First-principles data

monoclinic Ga2O3, C–Li defect pair (C_O–Li_Ga), charge +1, spin 1/2, on the Ga site with 6 O at a mean 2.00 Å and the O site with 4 Ga at a mean 2.01 Å, about Cs symmetry, nucleus: Ga with 5 O at 1.91 to 2.00 Å, 3.41 Å from the atom with the most spin, mean of 2 alike by HSE06 hybrid DFT (remark: this charge is never the stable one) -> ⁶⁹Ga quadrupole coupling constant 38.6 MHz, quadrupole asymmetry parameter 0.15, integrated spin magnetization in the atom's Voronoi volume 0.004 electrons, s-orbital spin population in the atom's PAW sphere 0.001 electrons, integrated p spin density inside the atomic PAW sphere 0.002 electrons, d contribution to the site's PAW-sphere spin magnetisation 0.001 electrons
wurtzite GaN [P63mc], Nb on Ga's site, charge +1, spin 1/2, about C1 symmetry, nucleus: Ga with 4 N at 1.93 to 1.97 Å, 3.18 Å from the atom with the most spin by DD-PBE0 on HSE06 geometries -> ⁶⁹Ga quadrupole coupling constant 13.3 MHz, integrated spin magnetization in the atom's Voronoi volume 0.010 electrons